First-principles data

NaMnSb in P4/nmm, ε_[100] = -1.5%, uniaxial by HSE06 hybrid DFT => calculated E_g 1.64 eV